r2SCAN+rVV10 run on rhombohedral Cd2GeSiO6 (space group R3, rhombohedral), under uniaxial strain of +2.4% in the [0001] direction finished: energy relative to the unstrained structure = 4.246 meV atom⁻¹, axial stress under uniaxial loading (tensile positive) = 5.281 GPa
PET-OMat-S (machine-learned potential) run on rhombohedral Li2SbNbO6 (space group R-3, rhombohedral), under uniaxial strain of +1% in the [11-20] direction finished: energy relative to the unstrained structure = 0.713 meV atom⁻¹, axial stress under uniaxial loading (tensile positive) = 2.067 GPa
MACE-MPA-0 (machine-learned potential) run on monoclinic YSc2InN4 (space group P2/m, monoclinic), +1.5% biaxial strain parallel to (001) finished: energy relative to the unstrained structure = 7.020 meV atom⁻¹, average in-plane stress (tensile positive) = 5.750 GPa
GGA-PBEsol run on W2MoO9 (space group Cmmm), +2% biaxial strain in the (001) plane finished: energy relative to the unstrained structure = 15.88 meV atom⁻¹, average in-plane stress (tensile positive) = 8.526 GPa
WC run on tetragonal Ir2ZnB2 (space group I4/mmm, tetragonal), -3.6% biaxial strain parallel to (001) (remark: doubtful) finished: energy relative to the unstrained structure = 31.30 meV atom⁻¹, average in-plane stress (tensile positive) = -11.03 GPa
PET-MAD-S 1.6 (machine-learned potential) run on WC-type MoN, under uniaxial strain of +1% in the [1-100] direction finished: energy relative to the unstrained structure = 0.986 meV atom⁻¹, axial stress under uniaxial loading (tensile positive) = 3.148 GPa
SevenNet-0+D3(BJ) (machine-learned potential) run on orthorhombic YAl2N3 (space group Cmc21, orthorhombic), under uniaxial strain of -1% in the [010] direction finished: energy relative to the unstrained structure = 0.580 meV atom⁻¹, axial stress under uniaxial loading (tensile positive) = -1.496 GPa
BKS (force field) run on hexagonal SiO2 (space group P6222, hexagonal), ε_biax = +3% in the (0001) plane, all other strains zero finished: energy relative to the unstrained structure = 26.90 meV atom⁻¹, average in-plane stress (tensile positive) = 9.950 GPa
GGA-PBEsol run on Ru2PtAgAl (space group I4mm), +4.5% uniaxial strain along [110], other dimensions held (remark: doubtful) finished: energy relative to the unstrained structure = 27.51 meV atom⁻¹
GGA-PBEsol run on trigonal SnGe3 (space group P3m1, trigonal), strained +1.5% in shear between [1-100] and [11-20] finished: energy relative to the unstrained structure = 0.612 meV atom⁻¹, shearing stress (τ) = 0.439 GPa
PBE+D3(BJ) run on monoclinic As4S3Se3 (space group Cm, monoclinic), -0.75% biaxial strain parallel to (100) finished: energy relative to the unstrained structure = 1.026 meV atom⁻¹, average in-plane stress (tensile positive) = -0.826 GPa
r²SCAN run on trigonal Te (space group P3221, trigonal), uniaxial [0001] strain of +3.6%, laterally clamped finished: energy relative to the unstrained structure = 8.571 meV atom⁻¹, axial stress under uniaxial loading (tensile positive) = 2.103 GPa
r²SCAN run on cubic TiPtSi (space group F-43m, cubic), ε_biax = -2.4% in the (001) plane, all other strains zero finished: energy relative to the unstrained structure = 26.06 meV atom⁻¹, average in-plane stress (tensile positive) = -10.69 GPa
r²SCAN run on monoclinic WMo3N2 (space group Cm, monoclinic), -3% biaxial strain parallel to (001) (remark: doubtful) finished: energy relative to the unstrained structure = 25.22 meV atom⁻¹
GGA-PBEsol run on monoclinic ScAlB2N4 (space group Pm, monoclinic), under uniaxial strain of -1% in the [001] direction finished: energy relative to the unstrained structure = 0.780 meV atom⁻¹, axial stress under uniaxial loading (tensile positive) = -2.862 GPa
MACE-MPA-0+D3(BJ) (machine-learned potential) run on monoclinic Al2S3 (space group Cc, monoclinic), -1.5% biaxial strain parallel to (001) finished: energy relative to the unstrained structure = 3.282 meV atom⁻¹, average in-plane stress (tensile positive) = -1.712 GPa